{"compound": "InGaZnO₄ (amorphous)", "system": "In atom (with a share of the trapped electrons; neighbours O at 2.15, 2.29, 2.32 and 2.40 Å; nearest metal Zn at 2.73 Å; 2.06 Å from the defect) at an O vacancy (charge 0; the missing O was bonded to 2 In, 1 Ga and 1 Zn; nearest metals In at 2.1 Å, Zn at 2.2 Å, In at 2.3 Å, Ga at 2.4 Å and Zn at 3.3 Å)", "method": "r²SCAN", "remark": "a learned potential made the glass", "change in s-orbital occupation in the atomic sphere relative to the same atom in the defect-free structure": 0.23}